MgVPO$_{6}$ [Cm] by PBEsol+U (remark: doubtful: it includes the strain energy of another functional's geometry) -> excess enthalpy over a mechanical mixture of C2/m MgV$_{2}$O$_{6}$ and C2/m MgP$_{2}$O$_{6}$ 12.31 meV/atom